| Compound | Symmetry | Case | Functional | Remark | Isotropic ¹³C hyperfine coupling constant [MHz] | Dipolar ¹³C hyperfine coupling constant T (A∥ = a_iso + 2T) [MHz] |
|---|---|---|---|---|---|---|
| 4H-carborundum | - | complex of a vanadium atom occupying a Si lattice site and a Si vacancy, 4H polytype, charge -2, spin 1/2, on the hexagonal site of Si and the quasi-cubic site of Si, about C1 symmetry, nucleus: C with 4 Si at 1.87 to 1.91 Å, 2.93 Å from the atom with the most spin | r2SCAN on HSE06 geometries | the ground state is unsure; in a test radical the isotropic part was over 25% off the all-electron value | 14.5 | 3.24 |
| C | Fd-3m | Pt on C's site, charge -2, spin 1, about C3v symmetry, nucleus: C with 4 C at 1.54 to 1.57 Å, 2.91 Å from the atom with the most spin, mean of 6 alike | r2SCAN on HSE06 geometries | the ground state is unsure; in a test radical the isotropic part was over 25% off the all-electron value | 9.54 | 0.58 |